First-principles data

Ga4Al2Sb2PN3 (Pm) (+2.4% uniaxial strain along [001]) was studied in PBEsol, where its computed band gap equals 0.0 eV.
CuSn3O4 (P4mm) (+3% biaxial strain in the (001) plane) was studied in r2SCAN+rVV10, where its density of states within about 0.2 eV of the Fermi level equals 0.226 states/eV per atom.